Task: estimate the HSE12 result for the (11-20) surface of CsKZn2As2 (P-3m1) (8.4 Å film) (remark: doubtful: it includes the strain energy of another functional's geometry).
Answer: surface energy σ 0.4 J m⁻²

Q: What does PET-MAD-S 1.6 (machine-learned potential) give for Cu15In4 (P4/mmm)?
A: The E_form is 0.1 eV per atom.

Task: estimate the HSE06 result for zirconium at the hafnium position (site 2 of 4) in Hf7TiC8 (No. 166) (1 out of 21).
Answer: electronic DOS in a window of about ±0.4 eV centered on the Fermi energy 0.102 states/eV per atom

Q: What does optB86b-vdW give for the (100) surface of YMn2Si2 (No. 139) (film 3.8 angstroms in thickness)?
A: The work function Φ is 4.5 eV.

Task: estimate the HSE06 result for BaMnP (No. 129).
Answer: electronic DOS in a window of about ±0.2 eV centered on the Fermi energy 0.410 states/eV per atom, spin polarisation near the Fermi level -30.18 % and max. atomic spin moment m_s 2.455 μB

Q: What does PET-OMat-S (machine-learned potential) give for a neutral Rh-on-Zn antisite (site 3 of 3) in ZrRh3Zn2 (P-3m1) (36-atom cell, from the pure elements)?
A: The defect formation enthalpy ΔH_f is 1.6 eV.

Task: estimate the PET-MAD-S 1.6 (machine-learned potential) result for MgNb2Rh3 (P4/mmm).
Answer: mean atomic volume 15 A^3/atom

Q: What does MACE-MPA-0 (machine-learned potential) give for PdAuBi4 (No. 14)?
A: The mean atomic volume is 28 A^3/atom.

Task: estimate the GGA-PBEsol result for nitrogen at the carbon position (next to 1 Si and 3 Ti) in Ti2SiMoC4 (No. 156) (1 out of 16).
Answer: substitution energy E_sub -2.9 eV

Task: estimate the LDA result for Ba2MgCu2 (No. 127).
Answer: electronic DOS in a window of about ±0.4 eV centered on the Fermi energy 0.681 states/eV per atom

Q: What does PET-OMat-S (machine-learned potential) give for a neutral vacancy on the tellurium sublattice in Y2Ni2Te (No. 187) (35-atom supercell, elemental reference states)?
A: The defect formation enthalpy ΔH_f is 3.2 eV.

Q: What does LDA give for the (100) surface of Ta2Mo9 (P-1) (15.5 Å film) (remark: doubtful: it includes the strain energy of another functional's geometry)?
A: The surface energy σ is 3.8 J m⁻².

Q: What does rMS-RPBEl give for N substituting for O (2-fold site) in NaInGe2O6 (C2/c) (1 in 24)?
A: The total spin moment m_s of the cell is 1 μB and the max. atomic spin moment m_s is 0.575 μB.

Q: What does HSE06 give for the (001) surface of Ta6Cr5Mn (Immm) (6.5 Å film) (remark: doubtful: it includes the strain energy of another functional's geometry)?
A: The surface energy σ is 2.1 J m⁻².

Q: What does GGA-PBEsol give for the (001) surface of GaAl4N5 (Immm) (7.2 Å film)?
A: The EA is 4.0 eV.

Task: estimate the LDA result for the (010) surface of NaHgSe (No. 12) (film 5.4 angstroms in thickness).
Answer: EA 3.3 eV

Q: What does HSE06 give for the (001) surface of body-centered cubic tantalum (film 8.2 angstroms in thickness)?
A: The work function Φ is 3.7 eV.
Experimentally, it has a work function of 4.15 eV (single crystal, (001) face).

Task: estimate the GGA-PBEsol result for Fe4PtPd (No. 10).
Answer: total magnetic moment per atom 1.9 Bohr magnetons per atom

Task: estimate the r2SCAN+D3(BJ) result for a neutral native arsenic interstitial in Ti3C2As (No. 194) (48-site supercell).
Answer: electronic DOS in a window of about ±0.4 eV centered on the Fermi energy 0.360 states/eV per atom

Q: What does MACE-MPA-0 (machine-learned potential) give for AgAlSiTe2Se2 (C2)?
A: The mean atomic volume is 29 A^3/atom.

Q: What does AM05 give for KAuS3 (No. 15)?
A: The calculated largest gap near E_F is 1.767 eV and the calculated HOMO-LUMO gap is 1.767 eV.

Q: What does PBEsol+U give for a neutral vacancy on the rubidium sublattice in RbVBr3 (No. 194) (30-site supercell)?
A: The total spin moment m_s of the cell is 17 μB and the max. atomic spin moment m_s is 2.484 μB.

Q: What does r²SCAN give for antimony at the titanium position in Ba2ZrTiO6 (No. 225) (1 out of 4)?
A: The unit-cell edge length a is 8.219 Å, the average bond length at the dopant site (6 nearest neighbors) is 1.987 Å and the ΔV_atom/V_atom is 1.056 %.

Task: estimate the GGA-PBEsol result for the (11-20) surface of Co3Al (No. 187) (film 7.7 angstroms in thickness).
Answer: total magnetic moment per atom 1.0 Bohr magnetons per atom